Calculated properties

Calculations on V6IrSi (vanadium iridium silicide) (space group F4_132) with DFT (r2SCAN) yield a shear modulus of 120 GPa and a Young's modulus of 306 GPa. With r2SCAN+U, we obtain for HfV3O9 (space group P21/c) a shear modulus of 45 GPa and a Young's modulus of 108 GPa. Calculations on LiSn4Se5 (lithium tin selenide) (space group I4/m) with DFT (r2SCAN) yield a shear modulus of 23 GPa and a Young's modulus of 61 GPa. Calculations on TiV2O6 (titanium vanadium oxide) (space group Cm) with r2SCAN+U yield a shear modulus of 79 GPa and a Young's modulus of 202 GPa. With DFT (r2SCAN), we obtain for TaRu3 intermetallic (space group Pm-3m) a shear modulus of 140 GPa and a Young's modulus of 364 GPa. With r2SCAN+rVV10, we obtain for Pt2Te3 (space group R-3m) a shear modulus of 37 GPa and a Young's modulus of 93 GPa. Calculations on Al15Ge16VO48 (space group P312) with DFT (r2SCAN) yield a shear modulus of 75 GPa and a Young's modulus of 193 GPa. Calculations on Sr15Ni16VO48 (strontium nickel vanadium oxide) (space group P1) with r2SCAN+U yield a shear modulus of 47 GPa and a Young's modulus of 120 GPa. With r2SCAN+rVV10, we obtain for Ag2GeTe2Se (space group Cmc21) a shear modulus of 13 GPa and a Young's modulus of 35 GPa. Calculations on Y3Ni7B2 (space group P63/mmc) with DFT (r2SCAN) yield a shear modulus of 73 GPa and a Young's modulus of 188 GPa. Calculations on TaPd2Cu intermetallic (space group Pmmn) with DFT (r2SCAN) yield a shear modulus of 73 GPa and a Young's modulus of 197 GPa. With DFT (r2SCAN), we obtain for Li2Pd13 intermetallic (space group P-1) a shear modulus of 53 GPa and a Young's modulus of 144 GPa.